Simulation summary

Crystal & Symmetry & Case & Method & Remark & Result \\
\hline
LuTeSe2O & P4/nmm & - & r2SCAN meta-GGA & - & formation energy -1.61 eV/atom \\
cubic FeIr$_3$ & Pm-3m, #221 & biaxial ε$_∥$ = +2.25%, (111) plane & DFT (PBEsol) & - & magnetic moment per atom 0.00 Bohr magnetons per atom \\
trigonal TeAsI & P3m1, #156 & - & rev-vdW-DF2 & doubtful: two programs disagree under rev-vdW-DF2 & m$_e$* 0.57 m_0 \\
orthorhombic MgAlNO & Pmc2$_1$, #26 & - & LAK & - & m$_e$* 0.33 m_0 \\
hexagonal strontium nickelate & - & uniaxially strained by +3% along [1-100] & HISS & doubtful & direction-averaged hole mass m$_h$ (harmonic mean) 1.899 m_0 \\
tetragonal La$_2$PdPtGe$_2$N$_2$ & P-4m2, #115 & uniaxially strained by -0.8% along [110] & DFT (PBEsol) & - & calculated band gap E$_g$ 0.00 eV \\
Na2Zn2GeSn & P-6m2 & - & BEEF-vdW & - & formation energy -0.07 eV/atom \\
In4N3P & Cm & - & DFT (PBEsol) & - & 589 nm reflectivity 26.68 %; index of refraction n for 589 nm light 3.015; k (589 nm) 0.573; index of refraction n for 193 nm light 2.138; k (193 nm) 1.904 \\
tetragonal K$_2$CaCl$_4$ & I4/mmm, #139 & - & DFT-LDA & - & frequency of the lowest Γ-point optical mode (negative values denote imaginary frequencies) -51.00 cm^-1 \\
rhombohedral GeTiSe$_3$ & R-3, #148 & - & DFT-LDA & - & magnetic moment per atom 0.00 Bohr magnetons per atom \\
tetragonal Ca$_3$Ga$_2$O$_6$ & I4/mmm, #139 & uniaxially strained by -1% along [100] & TASK & - & strong-absorption edge at α = 10 × 10⁴ cm⁻¹ 6.016 eV; 589 nm reflectivity 8.169 %; index of refraction n for 589 nm light 1.800; k (589 nm) 0.000; index of refraction n for 193 nm light 2.064; k (193 nm) 0.186 \\
monoclinic Ti$_{10}$TaNb & C2/m, #12 & - & HSE06 hybrid DFT & - & average DOS within approximately ±0.4 eV of the Fermi level 1.043 states/eV per atom \\
Ti2TaMoNi2 & P4mm & - & PET-OMat-S (machine-learned potential) & - & polycrystalline shear modulus in the Voigt-Reuss-Hill approximation 40.47 GPa; E$_{VRH}$ 112.2 GPa; elastic stiffness coefficient c$_{11}$ 220.4 GPa; elastic stiffness coefficient c$_{12}$ 136.1 GPa; elastic stiffness coefficient c$_{13}$ 124.6 GPa; elastic stiffness coefficient c$_{33}$ 264.5 GPa \\
orthorhombic TiAgCu$_2$ & Pmm2, #25 & - & r2SCAN meta-GGA & - & cell volume per atom 14.3 Å³/atom \\
tetragonal Nb$_2$FeIr & P4/mmm, #123 & - & MACE-MPA-0 (machine-learned potential) & - & polycrystalline shear modulus in the Voigt-Reuss-Hill approximation 32.72 GPa; E$_{VRH}$ 92.44 GPa; elastic stiffness coefficient c$_{11}$ 217.7 GPa; elastic stiffness coefficient c$_{12}$ 151.4 GPa; elastic stiffness coefficient c$_{13}$ 161.7 GPa; elastic stiffness coefficient c$_{33}$ 199.6 GPa \\
hexagonal GaB$_2$As$_3$ & P6$_3$mc, #186 & biaxial ε$_∥$ = -0.5%, (0001) plane & DFT (PBEsol) & - & cell volume per atom 16.2 Å³/atom \\
tetragonal Fe$_7$GaN$_2$ & P4/mmm, #123 & - & DFT (PBEsol) & - & formation energy -0.20 eV/atom \\
tetragonal BaCaNi$_2$Si$_2$ & P4mm, #99 & - & PBEsol+DMFT & - & largest persistent d-electron local moment in the paramagnet 0.056 μB; max. d-shell μ$_{inst}$ 0.969 μB; quasiparticle mass renormalisation 1.105 \\
RuIrCo4 & C2/m & - & DFT (PBEsol) & - & unit-cell parameter a 8.347 Å; unit-cell parameter b 4.486 Å; c lattice constant 4.959 Å; crystallographic density D$_x$ 11.56 g cm⁻³; mean nearest-neighbor separation 2.439 Å; β (conventional cell) 125.1 ° \\
cubic Rh$_7$Ag & Fm-3m, #225 & biaxial ε$_∥$ = -2.4%, (001) plane & r²SCAN+rVV10 & - & cell volume per atom 13.6 Å³/atom \\
Hf6CoSe2 & P-62m & - & OFR2 & - & average DOS within approximately ±0.2 eV of the Fermi level 0.504 states/eV per atom \\
C18H22Al2O4Se2 & P-1 & - & HSE06+D3 & - & maximum first-shell Se–neighbour separation r$_{max}$ 1.911 Å \\
hexagonal FeCo$_6$Ge & P-6m2, #187 & - & DFT (PBEsol) & - & cell volume per atom 10.7 Å³/atom \\
triclinic C$_{22}$H$_{12}$Se$_4$ & P-1, #2 & - & HSE06+D3(BJ) & - & m$_e$* 1.94 m_0 \\
cubic Y$_2$PdAg & Fm-3m, #225 & - & RPA@PBEsol & doubtful: it includes the strain energy of another functional's geometry & formation energy -0.60 eV/atom \\
Mn6C2O & P42/mnm & - & r2SCAN meta-GGA & - & average DOS within approximately ±0.4 eV of the Fermi level 0.462 states/eV per atom; spin polarisation in the vicinity of the Fermi level -7.75 %; largest local spin magnetic moment μ$_{spin}$ 2.979 μB \\
rhombohedral Ca$_2$LaAg$_2$In$_7$ & R-3m, #166 & - & DFT (PBEsol) & - & cell volume per atom 24.3 Å³/atom \\
Ni2W2S3Se5 & P3m1 & - & PBEsol+DMFT & - & largest persistent d-electron local moment in the paramagnet 0.095 μB; max. d-shell μ$_{inst}$ 1.100 μB; quasiparticle mass renormalisation 1.078 \\
trigonal SrSbAsO$_6$ & P-31m, #162 & - & G0W0+BSE & - & binding energy of the first direct exciton 0.797 eV; refractive index at λ = 589 nm from the Bethe–Salpeter equation 1.875 \\
tetragonal CoAg$_2$Cu$_2$ & I4/mmm, #139 & biaxial ε$_∥$ = +1%, (001) plane & HSE06 hybrid DFT & - & calculated band gap E$_g$ 0.00 eV \\
trigonal TiW$_3$Si$_2$C$_6$ & P3m1, #156 & - & DFT (PBEsol) & - & cell volume per atom 11.9 Å³/atom \\
CaPt2AlSn & P4/nmm & +2% uniaxial strain along [110], other dimensions held & r2SCAN meta-GGA & - & mean nearest-neighbor separation 2.739 Å; smallest first-neighbour distance of calcium 3.270 Å; maximum first-shell Ca–neighbour separation r$_{max}$ 3.668 Å \\